Calculated properties

According to MS-B86bl, the (010) facet of MgHg2Te3 [Cc] (13.7 Å film) has an ionization energy of 5.03 eV.
According to TASK, a 2D sheet of Hf2ZrS2Se4 has an ionization energy of 6.26 eV.
At the MS0 level, a 2D sheet of InSb3S6 [P2_1/m] (1 layer) shows an ionization energy of 5.83 eV.
According to HSE06 hybrid DFT, germanium replacing indium (Ge_In) in a sheet of InSbO3 (1 in 6) has an ionization energy of 3.32 eV.
According to HSE06 hybrid DFT, the (11-20) facet of InNiO3 [R3c] (5.2 Å film) has an ionization energy of 7.45 eV.
At the HSE06 hybrid DFT level, the (11-20) facet of RbZnP [P-6m2] (8.1 Å film) shows an ionization energy of 3.68 eV.
According to HSE06 hybrid DFT, the (100) facet of Rb2CdSnTe4 [I-42m] (8.8 Å film) has an ionization energy of 5.87 eV.
At the r2SCAN meta-GGA level, the (010) facet of Ga4N2PAs [Cm] (8.8 Å film) shows an ionization energy of 5.05 eV.
According to DFT-LDA, the (001) surface of CaCoF4 [I41/a] (8.2 Å film) has an ionization energy of 5.39 eV.
At the GGA-PBEsol level, the (101) surface of CaCl2 [P42/mnm] (3.5 Å film) shows an ionization energy of 6.68 eV.
According to r²SCAN+D3(BJ)-ATM, the (101) surface of AgBiOSe [P4/nmm] (7.3 Å film) has an ionization energy of 5.02 eV.
According to WC, a 2D sheet of HfSnS4 [C2/c] (2 layers) has an ionization energy of 6.72 eV.
According to GGA-PBEsol, the (100) surface of MgZn2S2Te [Imm2] (8.0 Å film) has an ionization energy of 5.31 eV.
At the TASK level, a slab cut parallel to the (10-10) plane of Cs2CaCdI6 (about 7 Å thick) shows an ionization energy of 5.76 eV.
At the HSE06 hybrid DFT level, a 2D sheet of ordered PtS0.5Se1.5 shows an ionization energy of 6.30 eV.
At the HSE06+D3 level, a 2D sheet of nickel dioxide [R-3m] (1 layer) shows an ionization energy of 9.87 eV.
At the r²SCAN+rVV10 level, a 2D sheet of BiSb5SeTe8 [Cm] (1 layer) (remark: doubtful) shows an ionization energy of 5.09 eV.
According to GGA-PBEsol, the (11-20) facet of barium hexafluorotitanate [R-3m] (7.4 Å film) has an ionization energy of 9.22 eV.
At the PBEsol+D3(BJ) level, a 2D sheet of GeSbSe [C2/m] (1 layer) shows an ionization energy of 4.57 eV.
According to r2SCAN meta-GGA, cadmium replacing zinc (Cd_Zn) in a sheet of zinc molybdate (1 in 6) (remark: doubtful) has an ionization energy of 7.83 eV.
At the GGA-PBEsol level, the (010) facet of gallium monoxide [Immm] (7.9 Å film) shows an ionization energy of 5.46 eV.
According to GGA-PBEsol, a 2D sheet of SnPtSe4 has an ionization energy of 5.45 eV.
According to GGA-PBEsol, the (100) facet of Ca2Zr3O8 [C2/m] (5.2 Å film) has an ionization energy of 4.35 eV.
According to vdW-DF3-opt2, the (100) facet of ordered Mg0.5Zn0.5Te [Pna2_1] (11.4 Å film) has an ionization energy of 5.67 eV.